First-principles data

With DFT-r2SCAN, we obtain for palladium bismuth telluride (Pd₂BiTe) [P6̄m2] (-2.4% strain applied along the [11̄00] axis) a near-Fermi-level density of states (DOS, window half-width ≈ 0.2 eV) of 0.473 states/eV per atom, an average electron speed at the Fermi level of 6.207 10⁵ m/s, a strain energy per atom of 2.436 meV atom⁻¹ and a σ (uniaxial, tension positive) of -1.439 GPa.
Calculations on Cs2RbKCd4P4 [C2/m] (+2% biaxial strain in the (010) plane) with PET-OMat-S (machine-learned potential) yield a strain energy per atom of 4.250 meV atom⁻¹ and a mean in-plane stress (negative in compression) of 1.029 GPa.
Calculations on MgSnSeTe [P6₃mc] with rev-vdW-DF2 yield an orientationally averaged effective hole mass (harmonic average) of 0.470 m₀.
With PET-MAD-S 1.6+D3(BJ) (machine-learned potential), we obtain for BeHg₃Se₂Te₂ [Cmm2] a formation energy of -0.31 eV/atom.
With DFT (LDA), we obtain for Zn2Pb2SSe2Te [Amm2] (remark: doubtful) a me* of 0.30 m₀.
With PBEsol+DMFT, we obtain for SrCuO₆I [P3̄1c] (biaxially strained by -2% in the (0001) plane) a largest long-lived d-shell local moment in the paramagnetic state of 1.570 Bohr magnetons and a largest instantaneous d-shell magnetic moment of 1.662 Bohr magnetons.
With DFT-HSE06, we obtain for Sn₄Ge₂STe₅ [P3m1] a theoretical direct band gap of 0.696 eV.
With r²SCAN+rVV10, we obtain for Ga₃B₄N₄P₃ [R3m] (at p = 3 GPa) a near-Fermi-level density of states (DOS, window half-width ≈ 0.4 eV) of 0.090 states/eV per atom.
With DFT-HSE06, we obtain for LiScSeTe [R3m] a theoretical E_gap of 1.67 eV.
Calculations on CoPd2 [C2/m] (spins ferromagnetic) with DFT-HSE06 (remark: doubtful: it includes the strain energy of another functional's geometry) yield a formation energy of -0.27 eV/atom.
Calculations on γ′-trinickel aluminide with DFT-PBEsol yield a formation energy of -0.43 eV/atom. In the lab, Ni3Al (Pm-3m) shows a formation enthalpy of -153.1 kJ/mol, or -0.3967 eV/atom.
Calculations on Ta₂Ru₄CoNi intermetallic [P4/mmm] with DFT-r2SCAN yield a unit cell dimension a of 3.815 Å, a c of 7.533 Å, a crystal density of 13.38 g/cm³, a mean nearest-neighbour (NN) spacing of 2.680 Å, a minimum distance from Co to its nearest neighbors of 2.679 Å and a largest Co–ligand distance in the first coordination shell of 2.698 Å.